PBE0-D3(BJ)//ωB97X-D3(BJ) gives the gas-phase dissociative electron attachment e⁻ + HfCl(OH)3 → HfCl(OH)2 + OH⁻ (remark: not checked against measurements) a thermochemical threshold energy at 0 K of 3.95 eV.

B2GP-PLYP-D3(BJ)//ωB97X-D3(BJ) predicts that the gas-phase dissociative ionization e⁻ + SeEt2 → SeEt + C2H5⁺ + 2 e⁻ (remark: not checked against measurements) has a thermochemical threshold energy at 0 K of 10.61 eV.

r2SCAN-D4//ωB97X-D3(BJ) predicts that the NCC⁺ + N + 2e⁻ channel in electron ionization of gaseous C2N2 (parent molecule: cyanogen) has a thermochemical threshold energy at 0 K of 19.60 eV.

ωB97M-V//ωB97X-D3(BJ) gives the gas-phase dissociative electron attachment e⁻ + SiMe3(OAc) → SiMe2(OAc) + CH3⁻ (remark: not checked against measurements) a thermochemical threshold energy at 0 K of 3.91 eV.